DFT results

According to ωB97X-D3(BJ), gaseous MnMe(CO)3⁺ (sextet, cation of: tricarbonyl(methyl)manganese) (remark: a ground state's spin is unsure) has a ZPVE of 1.503 eV.
According to r2SCAN+rVV10, tetragonal ZrO2:Ce (P42/nmc, Ce at 6.25% of cations) (film constrained in plane to the (001) net of the polar phase, biaxially strained by -1%, own lowest-energy orientation, alloy modeled by one Zr30Ce2O64 SQS) has an effective coordination number of cerium of 7.5, an average bond length of Ce of 2.286 Å, an effective coordination number of zirconium of 6.7, an average bond length of Zr of 2.153 Å, an effective coordination number of oxygen of 3.3 and an average bond length of O of 2.160 Å.
At the ωB97M-V//ωB97X-D3(BJ) level, gaseous CH2C≡CH (name: propargyl radical) (remark: not checked against measurements) shows a vertical ionization energy of 8.59 eV, a vertical EA of 0.67 eV and a vertical detachment energy of the anion of 1.51 eV.
At the HSE06 on r2SCAN geometries level, an O atom (of a hydroxyl; neighbours In at 2.11 Å (which has 6 O), Zn at 2.17 Å (5 O), In at 2.27 Å (6 O); H at 1.003 Å; 1.0 Å from the defect) at interstitial H (charge -1; as a hydroxyl; nearest metals In at 2.6 Å, In at 2.8 Å, Zn at 2.8 Å, In at 2.9 Å and Zn at 3.0 Å) in amorphous oxide with a metal composition of In:Ga:Zn = 4:2:3 (remark: such values missed their lab check; a learned potential made the glass; it may ionize in a larger cell; metals trap two of the electrons, and in HSE06 such forms are almost never as stable as charge +1) shows a ¹⁷O NMR quadrupolar coupling parameter C_Q of -4.55 MHz and an asymmetry η_Q of the quadrupole coupling tensor of 0.38.
According to r2SCAN+rVV10, the band of the C-C stretch of CH bonded to C and Si (one mode per cell) at the reacting site after the step C2H2(g) → C2H2* (at the two atoms of one dimer (bare Si and bare Si)) on Si(001)-2×1 with adsorbed H on all spectator sites (in-plane cell area of 2.4 nm²) (remark: the product may have lower forms) has an average length of the bonds undergoing the stretching vibration of 1.353 Å and a k_∥ (Cartesian, interatomic, along the bond) of 45.5 eV/Å².
According to B2GP-PLYP-D3(BJ)//ωB97X-D3(BJ), the dipolar dissociation (DD) channel e⁻ + CH3Cl → Cl⁻ + [CH3]⁺ + e⁻ (gas phase) (remark: not checked against measurements) has a thermodynamic threshold (T = 0 K) of 9.70 eV.
At the HSE06 hybrid DFT level, the Se–vacancy pair moving on the Si sublattice in 4H-SiC (P63mc, hexagonal) (path: the lowest for long-range travel within one plane, charge -2) (remark: a rival form or path lies close; not checked against measurements) shows a migration volume (positive if pressure raises the barrier) of 2.9 Å^3, a biaxial strain sensitivity of the activation energy for migration, (001) plane, tension positive of -93 meV/%, a (∂E_m/∂ε)_min over orientations, uniaxial stress along [100], tension positive of -87 meV/% and a max. dE_m/dε over orientations (uniaxial stress ∥ [100], tensile ε > 0) of 64 meV/%.
At the optB88-vdW//r2SCAN+rVV10 level, an inhibitor layer of butylamine (bound by BuNH2 + OH* → C4H10N* + H2O) on amorphous HfO2 with 6.7 OH/nm² (A = 1.19 nm² per cell) (remark: r2SCAN+rVV10 missed its lab check on layers' densities and losses; one patch of a glass that a learned potential made; the full layer is unfavourable at 200 °C and 100 Pa) shows a reaction energy per additional molecule on increasing the coverage from 3.3 to 4.2 nm⁻² of 0.26 eV and a reaction energy per additional molecule on increasing the coverage from 4.2 to 5 nm⁻² of 0.93 eV.
At the LAK on r2SCAN geometries level, a Ga atom (neighbours O at 1.81, 1.85, 1.91 and 1.94 Å; nearest metal Ga at 2.87 Å; 3.19 Å from the defect) at interstitial H (charge 0; as H on metal; nearest metals Zn at 1.8 Å, Zn at 1.9 Å, Ga at 2.5 Å, Ga at 3.2 Å and Zn at 3.5 Å) in amorphous Ga-Zn-O with Ga:Zn = 1:1 (remark: a learned potential made the glass; the structure isn't a minimum in HSE06; this form is never the stable one in HSE06) shows a s-channel spin population in the atom's projector augmented-wave sphere of -0.002 electrons, a p-orbital spin population in the atom's PAW sphere of -0.002 electrons and a n_d↑ − n_d↓ in the atom's PAW sphere of 0.001 electrons.
According to DD-PBE0 on HSE06 geometries, substitutional Cu in cubic diamond (C) (charge -1, spin 1, about C2v symmetry, nucleus: Cu with 8 C at 1.76 to 2.49 Å, part of the defect and with the most spin) has a Voronoi spin population of the atom of 0.592 electrons.
According to harmonic transition-state theory on rev-vdW-DF2, the reaction Ta(CH3)2Cl* → Ta(CH3)2* + Cl* on N-terminated ε-TaN(10-11) (remark: this method missed its lab check on barriers) has a lg(k_fwd/s⁻¹) at 200 °C of 10.5, a lg(k_fwd/s⁻¹) at 300 °C of 11.0, a lg(k_fwd/s⁻¹) at 400 °C of 11.3 and a 300 °C reverse rate constant per site at unit coverages, log10(k/s⁻¹) of 6.7.
At the HSE06 hybrid DFT level, Cr on the Si site in Si2ON2 (Cmc21, orthorhombic) (remark: this method missed its lab check on levels) shows a zero-phonon line for hole capture in charge state -1 of 3.31 eV, a relaxation energy for hole capture in charge state -1 of 1.17 eV, a mean phonon energy ħω for hole capture at q = -1 of 91 meV, a lower-bound Huang-Rhys factor for capture of a hole by the defect with charge -1 of 12.9, a classical hole capture barrier (q = -1) of 0.97 eV and a PL band maximum ħω_max for radiative capture of a VBM hole in charge state -1 of 2.13 eV.
At the PBEsol on rescaled r2SCAN geometries (VASP) level, Ca on Ga's site at the intrinsic stacking fault on (111) in GaAs (F-43m) (charge -1) (remark: not checked against measurements; uncertain by about 0.005 eV from the potential step across the fault) shows a dopant segregation energy at the site closest to the fault plane, taken from the side of the polar fault with the lower dopant energy, negative values meaning segregation is favored of -0.164 eV.
According to r2SCAN ΔSCF on r2SCAN+rVV10 geometries, an N atom (in C11H24HfN3; bonded to 2 C and Hf; N-C 1.45 Å, N-Hf 2.08 Å) of reacted HfCp(NMe2)3 (turned into C11H24HfN3 (with H from the slab, on O)) on (001)-oriented anatase TiO2 after surface hydroxylation (4.7 × 10¹⁴ terminal OH groups/cm²) (areal coverage of 0.78 per square nanometer) (remark: its lab check passed, but had no case like this; the real surface's full reconstruction is left out; other products may be lower) has a N 1s core-level binding energy (CLBE, from the surface's pre-adsorption vacuum level, aligned to one measured peak) of 402.52 eV.
According to r2SCAN+rVV10, the etch step (*N)SiF3 + H2O(g) → *NH + SiF3(OH)(g) (H2O breaking the last Si-N back bond; once the site has reacted with 2 HF) on amorphous Si3N4 surface bearing 4.3 fluorine atoms and 4.3 NH groups per square nanometer (Si center with bond distances of 1.57, 1.57 and 1.58 Å to F and 1.68 Å to N before reaction, 1.68 Å bond cleaved, 1.16 nm² simulation cell) (remark: one patch of a glass that a learned potential made; one site of one small amorphous model; the reference surface relaxed to a lower form; the surface is metastable, as it has a lower form) has a change in zero-point energy from the adsorbed reactant to the transition state of -0.09 eV, a zero-point energy correction to the TS energy with respect to the isolated reactants of 0.00 eV and a change in zero-point energy upon adsorption, before reaction of 0.09 eV.
According to HSE06 hybrid DFT, Si on the N site in wurtzite GaN (spin-polarized, total moment 1 μB at charge state 0 and 0 μB at charge state -1) (remark: such values missed their lab check) has an emission bandwidth at 0 K for electron capture by a center of charge 0 of 0.40 eV and an emission linewidth at 0 K for hole capture by the -1 charge state of 0.37 eV.
According to B3LYP-D4/C-PCM, the second transition state in the aqueous oxidation of the Ge-Si bond of GeH(OH)2-SiH3 (a cluster model of SiGe) by H2O2 (3 further explicit waters, etchant at 1 mol/L, multistep oxidation; at this point: Ge-Si breaks and H transfer) has a distance between the central Ge and the leaving Si of 2.545 Å and an imaginary frequency magnitude of 160 1/cm.
At the LAK + defect scattering theory level, an interstitial B atom in RuAl (Pm-3m, cubic) (remark: not checked against measurements) shows a residual resistivity per atomic percent in the dilute limit of 3.17 μΩ cm per at.%.
At the HISS level, C interstitial near SiO2 on polar-face 4H-SiC (0.5 Å deep in the 4H-SiC from interface 1, Si face (0001) in contact with SiO2, bonds to 2 C + 1 Si in charge state +2, to 1 C + 3 Si in charge state -2) (remark: one site in one model; shallow levels aren't counted; a lower state of another sort isn't counted) shows a thermodynamically stable charge state with E_F at the 4H-SiC valence band maximum of 2 e and a stable charge state at the CBM of 4H-SiC of -1 e.
According to LAK on r2SCAN geometries, a Zn atom (bonded to 4 O; 3.94 Å from the defect) at an O vacancy (charge 0; the missing O was bonded to 2 In and 2 Zn; nearest metals Zn at 1.7 Å, In at 2.0 Å, Zn at 2.3 Å, In at 2.5 Å and In at 3.2 Å) in amorphous In-Ga-Zn oxide (In:Ga:Zn = 3:1:2) (remark: such values missed their lab check; a learned potential made the glass; it may ionize in a larger cell) has a nuclear quadrupole coupling constant C_Q of ⁶⁷Zn of 20.0 MHz.
At the r2SCAN+rVV10 level, Ca-doped polar orthorhombic ZrO2 (Pca2₁) with Ca on 9.38% of cation sites and charge-compensating vacancies on 4.69% of O sites (fully relaxed, single Zr29Ca3O61 SQS) (remark: the polar phase is strongly distorted) shows a density of 5.667 g/cm³ and an effective polar phonon frequency ω_eff of 276 1/cm.
At the r2SCAN meta-GGA level, interstitial O2 in amorphous In-Ga-O (In:Ga = 1:1) (site bordering a void, geometry at charge 0: spin-triplet O2, both O atoms without metal bonds) (remark: a learned potential made the glass; not checked against measurements, and a related check on crystals missed; one site in one model) shows a transition level ε(0/-2) measured down from the CBM of 0.33 eV, a transition level ε(0/-1) measured down from the CBM of 0.41 eV and a transition level ε(-1/-2) measured down from the CBM of 0.25 eV.
According to r2SCAN+rVV10//rev-vdW-DF2, the reaction Mo(PhMe)2(g) + 14 O2(g) → Mo(s) + 14 CO2(g) + 8 H2(g) (remark: this method missed its lab check, putting depositions too far uphill) has an electronic reaction energy ΔE_r of -54.09 eV, a Gibbs free energy of reaction at 200 °C and 1 bar partial pressure of each gas of -58.87 eV, a Gibbs free energy of reaction at 300 °C and 1 bar partial pressure of each gas of -59.66 eV and a Gibbs free energy of reaction at 400 °C and 1 bar partial pressure of each gas of -60.47 eV.
At the r2SCAN+rVV10 level, tetragonal ZrO2 (P42/nmc) doped with nitrogen on 3.12% of the anion sites, charge-balanced by oxygen vacancies on 1.56% of the O sites (Zr32O61N2 supercell in its lowest-energy orientation, clamped to the -2% biaxially strained (001) plane of the polar phase) shows an effective coordination number of zirconium of 6.7, an average bond length of Zr of 2.153 Å, an effective coordination number of oxygen of 3.4, an average bond length of O of 2.152 Å, an effective coordination number of nitrogen of 3.8 and an average bond length of N of 2.164 Å.